Simulation summary

1. Pd2Au8InSn [P-1, No. 2]: DFT-HSE06 density of states within about 0.4 eV of the Fermi energy 0.262 states/eV per atom
2. ordered Sn0.5Ge0.2Si0.3 [R3m, No. 160], at p = 2 GPa: DFT-r2SCAN mean atomic volume 27.0 A^3/atom
3. HfIn3N4 [Pm-3m, No. 221]: DFT-r2SCAN E_f -0.27 eV atom⁻¹
4. Ta3Rh5 [Cmmm, No. 65], (001) biaxial strain, ε = +0.8%: DFT-r2SCAN softest optical mode frequency at q = 0 (negative if unstable) 103.2 cm^-1
5. ZrSc3In2Al2 [I4mm, No. 107]: DFT-HSE06 incompressibility 83 GPa
6. ordered PbS0.4Se0.4Te0.2 [R3m, No. 160], ε_[0001] = +2%, uniaxial: DFT-HSE06 mean atomic volume 29.4 A^3/atom
7. SrAlGaS4 [I222]: DFT-r2SCAN E_f -1.53 eV atom⁻¹
8. ordered InAl0.5Ga0.5BN3 [P1, No. 1]: DFT (LDA) calculated band gap Eg 1.68 eV
9. ordered Cd0.6Hg0.4Se0.4Te0.6 [R3m, No. 160]: DFT-PBEsol mean atomic volume 31.8 A^3/atom
10. CoNi3Ga4Ge4 [I-42m], -3.6% uniaxial strain along [110]: DFT-HSE06 mean atomic volume 14.1 A^3/atom
11. ZnGa2O4 (zinc gallate) [Cmcm, No. 63]: PBEsol+D3 hole eff. mass (directional harmonic avg.) 1.374 m_e
12. SnHg5Se5Te [P3m1, No. 156]: PET-OMat-S (machine-learned potential) E_f -0.10 eV atom⁻¹
13. ordered Ge0.2Si0.8 [R-3m, No. 166]: DFT-r2SCAN cell parameter a 3.878 Å, length of lattice vector c 47.48 Å, mass per unit volume 2.980 g/cm3, mean NN distance 2.363 Å
14. Ta2V [P4/nmm], on the lattice of Ta2Mo: PET-OMat-S (machine-learned potential) softest optical mode frequency at q = 0 (negative if unstable) 43.59 cm^-1
15. CaZn2In [Fm-3m, No. 225]: DFT-r2SCAN E_f -0.26 eV atom⁻¹
16. Co3In2B2 [Cmmm, No. 65]: DFT-r2SCAN E_f 0.05 eV atom⁻¹
17. ZrAgCu [I4mm, No. 107]: BEEF-vdW incompressibility 108 GPa
18. MgGaAlSeSTe2 [P1, No. 1], (010) biaxial strain, ε = +0.5%: MACE-MPA-0 (machine-learned potential) energy difference ΔE with respect to the unstrained lattice 0.288 meV per atom, average of the two in-plane principal stresses (tension taken as positive) 0.317 GPa
19. Ta5Rh [P4/mmm, No. 123], (001) biaxial strain, ε = +2%: HSE12 density of states within about 0.2 eV of the Fermi energy 0.620 states/eV per atom, energy difference ΔE with respect to the unstrained lattice 13.63 meV per atom, average of the two in-plane principal stresses (tension taken as positive) 6.414 GPa
20. Nb3V2CN4 [P3m1, No. 156]: DFT-HSE06 E_f -1.02 eV atom⁻¹
21. ScLu2AlO6 [C2/m, No. 12]: DFT-r2SCAN average electron effective mass 0.61 m_e
22. tetragonal perovskite lead titanium oxide, ε_[100] = +2%, uniaxial: DFT-r2SCAN softest optical mode frequency at q = 0 (negative if unstable) 95.02 cm^-1
23. BaMgAg [I4/mmm, No. 139]: DFT-PBEsol (ρλ)_ab 15.73 10⁻¹⁶ Ω m², ρλ along the c-axis 43.01 10⁻¹⁶ Ω m², polycrystalline Poisson's ratio ν (Hill average) 0.320, polycrystalline longitudinal sound velocity 2.820 km/s, vt (polycrystal) 1.452 km/s, θD from elastic constants 155.4 K
24. Nb2PdSi2 [Immm, No. 71]: DFT-PBEsol E_f -0.74 eV atom⁻¹
25. Li2HfP2 [P-3m1, No. 164]: DFT-HSE06 G_VRH 57.09 GPa, isotropic Young's modulus in the Voigt–Reuss–Hill (VRH) scheme 135.5 GPa, elastic stiffness coefficient c11 161.5 GPa, elastic stiffness coefficient c12 38.87 GPa, elastic stiffness coefficient c13 33.49 GPa, elastic stiffness coefficient c33 121.5 GPa
26. Ge3Se5O [P1, No. 1]: DFT (LDA) mean atomic volume 23.4 A^3/atom
27. AgAlS2 [R-3m]: DD-RSH-CAM calculated direct gap Eg,dir 3.450 eV; vs experimental value: AgAlS2 (chalcopyrite, I-42d): band gap 3.13 eV
28. Lu3Si2N3O4 [I-4m2, No. 119]: DFT-PBEsol E_f -2.30 eV atom⁻¹
29. Nb2CSb MAX phase: HISS softest optical mode frequency at q = 0 (negative if unstable) 95.85 cm^-1
30. AgF2H [P63/mmc, No. 194]: DFT-PBEsol softest optical mode frequency at q = 0 (negative if unstable) 24.17 cm^-1, average high-frequency dielectric constant 2.481, zero-frequency electronic refractive index (directional average) 1.575, birefringence Δn (ne − no) 0.019
31. AgCaCoH6 [F-43m, No. 216]: evGW0@r²SCAN calculated direct gap Eg,dir 3.426 eV
32. ZrTi2AgN [P4/mmm], +1% uniaxial strain along [110]: PET-OMAD-S (machine-learned potential) softest optical mode frequency at q = 0 (negative if unstable) 121.7 cm^-1